Computed values

Calculations on an In3 Sc1 Zr2(010) slab (space group Cmmm, orthorhombic) (thickness t = 13.3 Å) with DFT-HSE06 yield a calculated E_gap of 0.00 eV. Calculations on Zn substituting for Pd in YPt5Pd2 (space group Pbam) (1 in 8) with r2SCAN-L (remark: doubtful: it includes the strain energy of another functional's geometry) yield an energy of substitution of -0.79 eV. With DFT-r2SCAN, we obtain for the Ge_{As} defect in As1 Cu3 S4 (space group P4̄3m, cubic) (1 out of 4) a cell length a of 5.249 Å, a ⟨dNN⟩ (dopant site, 4-fold coordination) of 2.266 Å and a change in average atomic volume of -0.431 %. Calculations on a neutral Sc-on-Al antisite in Sc2IrAl (space group P4/mmm) (32-atom cell) with DFT-r2SCAN yield an average DOS within approximately ±0.4 eV of the Fermi level of 0.581 states/eV per atom. Calculations on a Ge2 Mo3 Si1 Ti3(101̄0) slab (space group P6̄2m, hexagonal) (thickness t = 6.0 Å) with DFT-PBEsol yield an average DOS within approximately ±0.2 eV of the Fermi level of 0.963 states/eV per atom. Calculations on La1 Mg1 Rh1 Si2 (space group I4̄m2, tetragonal) with DFT-r2SCAN yield a cell length a of 4.168 Å and a unit-cell edge length c of 10.85 Å. With DFT-HSE06, we obtain for a neutral La-on-Na antisite (site 1 of 2) in Na2LaSbTe4 (space group P2/m) (32-atom cell) a calculated widest band gap in the vicinity of the Fermi level of 1.486 eV and a calculated E_LUMO − E_HOMO of 0.000 eV. With DFT-r2SCAN, we obtain for a Co1 Cu2 Zr1(100) slab (space group I4/mmm, tetragonal) (thickness t = 5.4 Å) a WF of 4.14 eV.